First-principles data

Formula	Symmetry	System	Theory	Full-matrix-element hole mobility [cm²/(V s)]
CsMgH₃	R-3m, rhombohedral	carriers: holes	full matrix elements in PBEsol, on HSE06's bands	25
CaZn₂AsP	P3m1, trigonal	carriers: holes	full matrix elements in PBEsol, on HSE06's bands	260
B2 RbH	-	carriers: holes	full matrix elements in PBEsol, on HSE06's bands	140
wurtzite BeO	P63mc	carriers: holes	full matrix elements in PBEsol, on HSE06's bands	90